DFT results

DFT (r2SCAN) gives amorphous B15.4Mg11.9Si10.3P2O60.5 (remark: a learned potential made the glass) a static dielectric constant of 5.51.
DFT (r2SCAN) predicts that amorphous Al20Si20O39.6N20.4 (remark: a learned potential made the glass) has a static dielectric constant of 7.78.
DFT (r2SCAN) predicts that amorphous Co84B16 (remark: a learned potential made the glass) has a mass density ρm of 8.495 g/cc, a CN_avg of 12.2, an average distance between bonded atoms of 2.424 Å and an energy of formation from the elements of 0.0596 eV per atom.
r2SCAN+rVV10 predicts that amorphous Si50Ba35Ti15 oxide (remark: a learned potential made the glass) has a mass density ρm of 3.913 g/cc, an elastic modulus of 56.9 GPa, a mean cation coordination number of 5.44, an average distance between bonded atoms of 2.245 Å and an energy of formation from the elements of -3.19 eV per atom.
r2SCAN with HSE06's shift gives amorphous Ge25Se46Te29 (remark: a learned potential made the glass; this method failed a lab check: Tauc gap, between like materials) a theoretical Tauc optical gap of 1.12 eV.
r2SCAN with HSE06's shift gives amorphous GeTeSe (atomic ratio Ge:Te:Se = 8:33:59) (remark: a learned potential made the glass) a n(1550 nm) of 3.408.
r2SCAN with HSE06's shift predicts that amorphous B37Si32Y31 oxynitride with 50% N (remark: a learned potential made the glass) has a theoretical Tauc optical gap of 4.54 eV and a n(633 nm) of 1.926.
r2SCAN with HSE06's shift gives amorphous SbPTeS (atomic ratio Sb:P:Te:S = 5:15:45:35) (remark: a learned potential made the glass) a n(1550 nm) of 3.883.
DFT (r2SCAN) predicts that amorphous Al21.6Si12Y6.4O48N12 (remark: a learned potential made the glass) has a static dielectric constant of 9.43.
DFT (r2SCAN) gives amorphous Si15.2Ca14.8B10O60.1 (remark: a learned potential made the glass) a static dielectric constant of 7.09.
r2SCAN with HSE06's shift gives amorphous Pb21.7Ba8.7Te13O56.5 (remark: a learned potential made the glass) a theoretical Tauc optical gap of 2.91 eV and a n(633 nm) of 2.203.
r2SCAN with HSE06's shift predicts that amorphous Zr25Ti8.3O66.7 (remark: a learned potential made the glass) has a theoretical Tauc optical gap of 4.31 eV and a n(633 nm) of 2.247.